First-principles data

Q: What does LAK on r²SCAN geometries give for a Zn atom (bonded to 4 O at 1.91 to 2.06 Å) (the higher in coupling of 2 such) in amorphous oxide of In and Zn in the atomic ratio 2:1 (defect-free, quenched sample 5) (remark: such values missed their lab check; a learned potential made the glass)?
A: The ⁶⁷Zn quadrupolar coupling constant C_Q is 41.1 MHz.

Task: estimate the r²SCAN with semicore states result for a Zn atom (bonded to 4 O at 1.93 to 2.08 Å) in amorphous oxide of In and Zn in the atomic ratio 1:5 (defect-free, quenched sample 6) (remark: such values missed their lab check; a learned potential made the glass).
Answer: ⁶⁷Zn quadrupolar coupling constant C_Q 32.3 MHz

Q: What does r²SCAN give for a Zn atom (bonded to 4 O; 3.63 Å from the defect) at an O vacancy holding one H (charge -1; as H on metal; the missing O was bonded to 1 In and 3 Zn; nearest metals In at 1.7 Å, Zn at 1.9 Å, Zn at 2.0 Å, Zn at 2.2 Å and Zn at 3.1 Å) in amorphous oxide of In and Zn in the atomic ratio 1:3 (remark: such values missed their lab check; a learned potential made the glass; it may ionize in a larger cell; metals trap two of the electrons, and in HSE06 such forms are almost never as stable as charge +1; the sign means little, as η is near 1)?
A: The ⁶⁷Zn quadrupolar coupling constant C_Q is 20.1 MHz and the η (EFG) is 0.95.

Q: What does r²SCAN with semicore states give for a Zn atom (bonded to 4 O at 1.86 to 2.08 Å) in amorphous oxide with a metal composition of In:Ga:Zn = 1:3:2 (defect-free, quenched sample 6) (remark: such values missed their lab check; a learned potential made the glass)?
A: The ⁶⁷Zn quadrupolar coupling constant C_Q is -21.8 MHz.